DFT-PBEsol predicts that the (10-11) facet of Ni₃CaB₂ (space group P6/mmm, #191) (non-spin-polarized) has a work function Φ of 3.61 eV. DFT (r2SCAN) gives the (112) facet of Al₂GaZr (space group I4/mmm, #139) a work function Φ of 3.79 eV. DFT (r2SCAN) predicts that the (102) facet of ordered Ta₀.₅Nb₀.₅ (space group P4₂/mmc, #131) has a work function Φ of 3.98 eV. DFT (r2SCAN) predicts that the (010) facet of Hf₂CaN₃ (space group Fddd, #70) has a work function Φ of 1.69 eV. DFT (r2SCAN) gives the (0001) facet of Ga₂Ir₅Ba₂ (space group R-3m, #166) a work function Φ of 2.20 eV. DFT (r2SCAN) gives the (120) facet of Tl₃Pd₅ (space group Pbcm, #57) a work function Φ of 4.28 eV. DFT (r2SCAN) gives the (110) surface of Co2FeAl (space group P4/mmm) a work function Φ of 4.75 eV. r2SCAN+rVV10 predicts that the (121) facet of Bi₄SrBa₂Li₄ (space group Immm, #71) has a work function Φ of 3.69 eV. DFT (r2SCAN) gives the (221) facet of L12 Al₃Li a work function Φ of 3.99 eV. DFT (r2SCAN) predicts that the (10-1) facet of Zr₇Sc₂N₁₀ (space group C2/m, #12) has a work function Φ of 2.30 eV. DFT (r2SCAN) gives the (01-12) facet of GaNiGe (space group R-3m, #166) (non-spin-polarized) a work function Φ of 4.75 eV. DFT (r2SCAN) gives the (221) facet of L12 Pt₃Mn a work function Φ of 4.92 eV. DFT (r2SCAN) predicts that the (0001) facet of AlCo₃Sc₂ (space group P6₃/mmc, #194) has a work function Φ of 3.34 eV. DFT (r2SCAN) gives the (110) facet of MgCu4Sn-type Ni₄MgNd a work function Φ of 3.62 eV. r2SCAN+U+rVV10 predicts that the (211) facet of CdCu₂O₄ (space group I4₁/a, #88) has a work function Φ of 6.24 eV. DFT (r2SCAN) predicts that the (001) surface of Rb4Nb12O19 (space group I4/mmm) has a work function Φ of 1.35 eV. DFT (r2SCAN) gives the (100) facet of ThAl₈CdCu₆O₂₄ (space group Pm-3, #200) a work function Φ of 5.88 eV. DFT (r2SCAN) predicts that the (001) facet of Sn₂Pt₆Cs₃Ge₄ (space group Fmmm, #69) has a work function Φ of 1.16 eV. DFT (r2SCAN) predicts that the (310) facet of VNb₄S₄ (space group I4/m, #87) has a work function Φ of 3.87 eV. rev-vdW-DF2 gives the (10-11) facet of InTe₂ (space group P-3m1, #164) a work function Φ of 5.10 eV. DFT (r2SCAN) predicts that the (01-12) facet of ZnFe₃C (space group R-3m, #166) has a work function Φ of 4.35 eV. DFT (r2SCAN) predicts that the (210) facet of Cu₄MgSc₅ (space group P4/m, #83) has a work function Φ of 3.36 eV. DFT (r2SCAN) gives the (0001) facet of Au₈Hf (space group P-31m, #162) a work function Φ of 4.85 eV. DFT (r2SCAN) gives the (10-11) facet of Ru₂ThP₂ (space group P3₂21, #154) a work function Φ of 4.38 eV. DFT (r2SCAN) predicts that the (110) surface of LaThCN (space group P4/nmm) has a work function Φ of 2.41 eV. DFT (r2SCAN) predicts that the (112) facet of AlCsAs₄ (space group Pnma, #62) has a work function Φ of 3.72 eV. DFT (r2SCAN) gives the (102) facet of AgRhGd₂ (space group P4/mmm, #123) a work function Φ of 3.06 eV. DFT (r2SCAN) predicts that the (101) facet of CuAl2-type dimolybdenum boride has a work function Φ of 4.02 eV. DFT (r2SCAN) predicts that the (10-12) surface of Mg2PtIn (space group P63/mmc) has a work function Φ of 3.85 eV. DFT (r2SCAN) predicts that the (113) facet of Co₅Nb (space group P4/mmm, #123) has a work function Φ of 4.90 eV. DFT (r2SCAN) predicts that the (10-12) facet of MoTi₃C₄ (space group P6₃/mmc, #194) has a work function Φ of 3.90 eV. r2SCAN+rVV10 gives the (100) facet of CoTe₃ (space group Pnnm, #58) (non-spin-polarized) a work function Φ of 4.67 eV.